{"compound": "OH-terminated amorphous SiO₂ (4.1 OH nm⁻²)", "system": "reaction [C4H12NSi]* + Mo(CO)6 → [C4H12NSi]Mo(CO)5* + CO at a full inhibitor layer of bis(dimethylamino)dimethylsilane (bound by SiMe2(NMe2)2 + H* → SiC4H12N* + C2H7N; 2.1 per nm²), in-plane cell area 1.45 nm²", "method": "ωB97M-V//r²SCAN+rVV10", "remark": "not checked against measurements; one patch of a glass that a learned potential made; the slab has a lower form", "TS energy relative to separated reactants [eV]": 1.05, "barrier height measured from the adsorbed state [eV]": 1.65, "reaction energy with the products still adsorbed, referenced to the separated reactants [eV]": 0.14, "ΔEr for non-interacting reactants going to non-interacting products [eV]": 0.15}